Computed values

r2SCAN meta-GGA predicts that Hf3NbN in Pm-3m has a density of 12.14 g/cm³, a cohesive energy of 6.84 eV/atom and a states at Fermi level of 0.512 per eV per atom.